First-principles data

Within HSE06, a (11-20) slab of ScCuO2 (about 10 Å thick, with In for the outermost Sc) is found to have a CBM depth below vacuum of 2.95 eV. Within HSE06, a neutral Al-on-Ti antisite in Hf4Ti2Al3C3 (C2/c) (24-atom cell, from the pure elements) (remark: doubtful: it includes the strain energy of another functional's geometry) is found to have a formation energy E_f of 2.34 eV.